| Compound | Symmetry | System | Functional | Calculated smallest direct gap [eV] | measured |
|---|---|---|---|---|---|
| cubic cuprous nitride | - | (110) in-plane biaxial strain of +2.4%, no out-of-plane cell relaxation | MS2 | 0.796 | Cu3N (Pm-3m): smallest direct gap = 2.15 eV (film, deposited in pure N2 at 5.0 Pa, Tauc plot) |
| monoclinic PbCl₄ (plumbic chloride) | No. 15 | at p = 4.5 GPa | HSE06+D3(BJ) | 2.719 | - |